Computed values

formula & symmetry & method & result \\
\hline
Na3Bi & P-3c1 & r²SCAN+rVV10 & principal EFG component V$_{zz}$ at the Bi site 6.29 ×10²¹ V/m²; (V$_{xx}$ − V$_{yy}$)/V$_{zz}$ at the Bi site 0.11; magnitude of C$_Q$(Bi) 64.2 MHz; highest Bi NQR frequency 10.7 MHz \\
C$_{16}$H$_{28}$N$_2$NiO$_{10}$S$_4$ & P$\bar{1}$, triclinic & r²SCAN+rVV10 & Bader volume averaged over N sites 10.3 Å3; Bader volume averaged over H sites 4.6 Å3; Bader volume averaged over Ni sites 13.8 Å3; Bader volume averaged over C sites 7.2 Å3; Bader volume averaged over O sites 17.5 Å3; Bader volume averaged over S sites 27.1 Å3 \\
HfTaCAs & P6$_3$mc, hexagonal & DFT-r2SCAN & optical absorption per unit volume of a small spherical particle in water between 400 and 700 nm 15 μm²/μm³; optical absorption per unit volume of a small spherical particle in water between 700 and 1350 nm 4.7 μm²/μm³ \\
ZnTaO$_3$ & P$\bar{1}$, triclinic & DFT-HSE06 & calculated minimum vertical gap between the valence and conduction bands 2.95 eV; calculated band gap with SOC 2.67 eV; calculated min. direct gap (incl. SOC) 2.95 eV \\
TlCrO$_4$F & C2/m, monoclinic & DFT-r2SCAN & principal EFG component V$_{zz}$ at the F site -9.53 ×10²¹ V/m²; (V$_{xx}$ − V$_{yy}$)/V$_{zz}$ at the F site 0.93 \\
Ti$_2$Co$_3$In & P4/mmm, tetragonal & DFT-r2SCAN & principal EFG component V$_{zz}$ at the Ti site 1.79 ×10²¹ V/m²; (V$_{xx}$ − V$_{yy}$)/V$_{zz}$ at the Ti site 0.00; magnitude of C$_Q$(Ti) 10.7 MHz; highest Ti NQR frequency 2.29 MHz; principal EFG component V$_{zz}$ at the In site -10.2 ×10²¹ V/m²; (V$_{xx}$ − V$_{yy}$)/V$_{zz}$ at the In site 0.00 \\
CaIn$_6$Sn & P4/mmm, tetragonal & DFT-r2SCAN & Bader volume averaged over Ca sites 15.1 Å3; Bader volume averaged over In sites 28.2 Å3; Bader volume averaged over Sn sites 27.7 Å3 \\
CsAg3Ca4Br12 & Im-3 & r²SCAN+rVV10 & highest Ca NQR frequency 0.058 MHz; principal EFG component V$_{zz}$ at the Br site -10.6 ×10²¹ V/m²; (V$_{xx}$ − V$_{yy}$)/V$_{zz}$ at the Br site 0.28; magnitude of C$_Q$(Br) 79.0 MHz; highest Br NQR frequency 40.0 MHz \\